Simulation summary

Within r²SCAN, a (100) slab of pyroxene-type BiGaO3 (terminated by a half-occupied layer of O over O and BiGa) is found to have a Δz of surface O (positive away from the slab center) of -0.66 Å.
Within r²SCAN with HSE06 band edges, Cl on O's site in KC3O4N3 [C2/m] (site 8j at 0.19 0.25 0.69, in equilibrium with the phases into which the crystal would decompose) (remark: further charges may be stable) is found to have a formation energy at the VBM for charge state +1 of 0.77 eV and a formation energy at the VBM for charge state -1 of 2.72 eV.